First-principles data

Formula; Symmetry; System; Functional; Remark; Result
Heusler LiAg2In; Fm-3m; Sn substituting for Li, 1 in 8; PBE; -; density of states N(E) averaged over approximately EF ± 0.4 eV 0.278 states/eV per atom
rhombohedral strontium cadmium iridium oxide (Sr3CdIrO6); R-3c; -; PBEsol; -; maximum local spin moment 0.562 μB
rhombohedral SnSb2Te4; R-3m; ultrathin sheet, 2 ML; rev-vdW-DF2; -; E_vac − E_CBM 4.51 eV
tetragonal lanthanum niobium oxide (LaNbO4); I41/a; (001) facet, 14.7 Å slab; PBE; -; E_vac − E_CBM 2.96 eV
cubic Ta-Mo compound Ta3Mo5; Im-3m; -; LDA; -; volume per atom 15.7 Å³/atom
orthorhombic chromium zirconium oxide (CrZrO3); Pnma; -; HSE06; not the ground state; "theoretical largest eigenvalue gap in the neighborhood of the Fermi level 2.126 eV; theoretical E_LUMO − E_HOMO 2.126 eV; maximum local spin moment 3.716 μB"
molybdenum telluride (MoTe2); -; ultrathin sheet; r2SCAN; -; density of states N(E) averaged over approximately EF ± 0.4 eV 0.228 states/eV per atom
orthorhombic iridium platinum germanide (IrPtGe2); Pmc21; (010) facet, 12.6 Å slab; PBE; -; specific surface energy 1.61 J m⁻²
orthorhombic ordered Sn0.25Si0.25Ge0.5; Pmn21; -; PBEsol; -; "unit-cell edge length a 4.105 Å; unit-cell edge length b 8.235 Å; lattice parameter c 5.821 Å"
tetragonal ordered Hf0.5Ti0.5C; P4/mmm; -; PET-MAD-S 1.6 (machine-learned potential); -; bulk modulus B0 222 GPa
tetragonal Ca-Sn-Pb compound CaSnPb2; P4/mmm; -; PBEsol; -; density of states N(E) averaged over approximately EF ± 0.4 eV 0.430 states/eV per atom
BaTlSiH; P3m1; (11-20) surface, 4.5 Å film; HSE06@PBE; -; theoretical direct band gap 0.870 eV
alpha-Ga2O3(10-11) surface; R-3c; 6.3 Å slab; PBE; -; specific surface energy 0.63 J m⁻²
rhombohedral ordered SnS1.25Se0.75; R3m; neutral tin monovacancy (next to 3 S and 3 Se), calculated in a cell of 24 atoms; revPBE+D3(BJ); doubtful: the moment doesn't fit the electron count, so bands are partly filled on this k-mesh; "net spin magnetization integrated over the cell 2.222 μB; maximum local spin moment 0.429 μB"
rhombohedral ordered Hg0.5Zn0.5S(11-20) surface; R3m; 7.9 Å slab; r2SCAN; -; specific surface energy 0.29 J m⁻²
rhombohedral magnesium zinc tin oxide (MgZnSn2O6); R3; -; MS2; doubtful: it includes the strain energy of another functional's geometry; heat of formation -1.87 eV per atom